formula; space group; system; method; remark; result
K2ScInI4Br2; P-1, #2; -; AM05; -; hole effective mass (harmonic mean over directions) 0.890 m₀
Mo4Ag; P-1, #2; -; PBEsol+DMFT; -; "largest paramagnetic-state d-shell local moment at long times 0.111 μB; largest instantaneous d-shell magnetic moment 1.763 μB; quasi-particle mass in units of the bare band mass 1.115"
Au2AgZn; P4/mmm, #123; P = 12 GPa; PBEsol; without LO-TO splitting; ω_max(Γ) 210 1/cm
NaAuF4 (sodium tetrafluoroaurate(III)); I4/mcm, #140; -; LDA; -; heat of formation -1.93 eV/atom
Ca2Al2Se5; P-3m1, #164; -; rev-vdW-DF2; -; "wavenumber of the lowest-lying optical phonon at the Brillouin zone centre (negative if imaginary) 37.19 1/cm; directionally averaged lattice thermal conductivity κL at 300 K 6.942 W/mK; κL perpendicular to c at 300 K 9.909 W/mK; c-axis lattice thermal conductivity at 300 K 1.009 W/mK; average κL at 300 K (isotopically pure) 7.256 W/mK"
In2IClBr4; P1, #1; -; rev-vdW-DF2; -; heat of formation -1.11 eV/atom
NaLaOsH6; F-43m; -; HSE06; -; wavenumber of the lowest-lying optical phonon at the Brillouin zone centre (negative if imaginary) 136.2 1/cm
HfTiZnGa; I-4m2, #119; -; PET-MAD-S 1.6 (machine-learned potential); -; heat of formation -0.36 eV/atom
BaSr2Sc4O9; R-3m; -; r2SCAN; -; electron effective mass m* 0.70 m₀
Ag3NbSeTe3; R3m, #160; -; PBEsol; -; "hole effective mass (harmonic mean over directions) 0.405 m₀; GH 12.36 GPa; Young's modulus E in the Hill approximation 31.75 GPa; elastic tensor component C11 38.92 GPa; elastic tensor component C12 14.80 GPa"
Cs2O8IBr; I-4m2, #119; (001) in-plane biaxial strain of +1.5%; PBEsol; -; "wavenumber of the lowest-lying optical phonon at the Brillouin zone centre (negative if imaginary) -40.04 1/cm; average high-frequency dielectric constant 2.572; orientationally averaged refractive index in the long-wavelength limit 1.604; Δn (ne − no) -0.004"
NaZnAsO4 (sodium zinc arsenate); I-4, #82; -; PBEsol; -; "elastic tensor component C33 52.15 GPa; elastic tensor component C44 19.88 GPa; isotropic Poisson ratio (VRH) 0.353; aggregate compressional wave velocity VP 4.456 km/s; vt (polycrystal) 2.122 km/s; Debye temperature derived from elastic moduli 287.8 K"
InAl2Sb3; Imm2, #44; -; PBEsol; -; "density 4.775 g/cm3; ⟨dNN⟩ 2.690 Å; length of lattice vector a 4.445 Å; cell length b 13.31 Å; lattice parameter c 6.276 Å; average nearest-neighbor distance at the 4-coordinate Sb site 2.721 Å"
BAl3N2As2; Cm; -; HSE06; -; heat of formation -0.59 eV/atom
InYTe2; R3m, #160; in the InBiTe2 lattice; LDA; -; theoretical minimum direct energy gap 1.158 eV
Lu2NiZn; Fm-3m, #225; -; HISS; -; "density of electronic states g(E) within roughly 0.2 eV on either side of the Fermi level 0.411 states/eV per atom; Fermi velocity averaged over the Fermi surface 7.311 10⁵ m/s"